Calculations on nitrogen in an interstitial position adjacent to substitutional tantalum on the hafnium site in monoclinic HfO2 (charge -3, spin 1/2, about C1 symmetry, nucleus: Hf with 7 O at 2.04 to 2.65 Å and 1 N at 2.14 Å, 3.02 Å from the atom with the most spin) with DD-PBE0 on HSE06 geometries (remark: hardly checked against measurements for such a metal; the isotropic part lacks core polarization) yield a Hf-177 isotropic HFCC of -12.3 MHz and a ¹⁷⁷Hf anisotropic hyperfine parameter b (A∥ = a + 2b) of -1.18 MHz.